Simulation summary

Within OFR2, MoTiSe4 (space group No. 65) is found to have an E_form of -0.67 eV/atom.
Fe3CoCr8O16 (space group No. 115) was studied in DFT (r2SCAN), where its largest local spin magnetic moment μ_spin equals 3.590 μ_B.
Within DFT (r2SCAN), ordered Mg0.4Cd0.2Hg0.4Te (space group No. 22) is found to have a volume of 34.7 Å³/atom.
Within DFT (r2SCAN), Zr5Al2B3 (space group No. 166) (on the lattice of Zr5Al2C3) is found to have a DOS within ~0.2 eV of EF of 0.704 states/eV per atom.
Hf4ZrSnN8 (space group No. 38) (+2.4% uniaxial strain along [010]) was studied in DFT-PBEsol, where its volume equals 12.1 Å³/atom.
Sc5Cu4Al (space group P4/mmm) was studied in DFT (LDA), where its DOS within ~0.2 eV of EF equals 0.730 states/eV per atom.
Within DFT-PBEsol, Ta2Mo4C3 (space group C2/m) is found to have a DOS within ~0.2 eV of EF of 0.437 states/eV per atom.
Within PET-OMat-S (machine-learned potential), Ga5ScN6 (space group No. 25) is found to have an incompressibility of 157 GPa.